First-principles data

zinc-blende gallium monoarsenide, Ga on the As site complexed with Ga on the As site (Ga_As–Ga_As), charge 0, spin 1, about Cs symmetry, nucleus: As with 4 Ga at 2.45 to 2.47 Å, 3.91 Å from the atom with the most spin / hybrid DFT (HSE06) (remark: the ground state is unsure; the isotropic part lacks core polarization; in a test radical the isotropic part was over 25% off the all-electron value) / Fermi contact hyperfine constant of ⁷⁵As: 38.6 MHz / axial component T of the As-75 hyperfine tensor (A∥ = a_iso + 2T): -11.0 MHz